Zr(AsO4)F in C2/m / r²SCAN / O 2p electron count per atom (filled states): 4.9 / DOS-weighted average of E − E_VBM over occupied O 2p states: -2.17 eV / F 2p electron count per atom (filled states): 5.6 / DOS-weighted average of E − E_VBM over occupied F 2p states: -2.81 eV
Cs₂ScV₃F₁₂ in R-3m, No. 166 / r2SCAN+U / transport spin polarisation: 100 %
NiP₂O₆ in C2/c, No. 15 / r2SCAN+U / elastic constant C11: 180 GPa / elastic constant C12: 70.3 GPa / elastic constant C13: 45.1 GPa / elastic constant C22: 156 GPa / elastic constant C23: 52.7 GPa / elastic constant C33: 238 GPa
CuAuCl₄ in C2/c, No. 15 / r2SCAN+rVV10 shifted to the HSE06 gap / long-wavelength refractive index: 2.55 / ion-clamped dielectric constant: 6.52 / n(589 nm): 1.25 / long-wavelength refractive-index anisotropy: 0.557 / birefringence value (Δn) at λ = 589 nm: 1.076 / direct-transition absorption onset at α = 1 × 10⁴ cm⁻¹: 1.51 eV